Computed values

Sc3GaO in P63/mmc, Al substituting for Ga, 1 in 6 by OFR2 → electronic DOS in a window of about ±0.4 eV centered on the Fermi energy 0.794 states/eV per atom